compound & space group & theory & remark & ω_max(Γ) [1/cm] \\
\hline
CaPdAuAg & I-4m2 & PBEsol & without LO-TO splitting & 226 \\
triclinic ZnAlGaSe2STe & P1, No. 1 & HISS & without LO-TO splitting & 417 \\